At the r²SCAN+rVV10 level, the reaction O-[C6H15Si]* + Hf(NMe2)4 → O-Hf(NMe2)3* + [C6H15Si]NMe2 (Hf(NMe2)4 = tetrakis(dimethylamido)hafnium) at a full inhibitor layer of butyl(dimethylamino)dimethylsilane (bound by SiMe2(nBu)(NMe2) + H* → SiC6H15* + C2H7N; 2.1 per nm²), less one molecule per cell, on amorphous SiO2 with 4.1 OH per nm² (1.45 nm² cell) (remark: not checked against measurements; an unconfirmed saddle; one patch of a glass that a learned potential made; the slab has a lower form) shows a transition-state level, with the zero of energy at the separated reactants of 0.78 eV and a transition-state energy relative to the adsorbed state of 1.90 eV.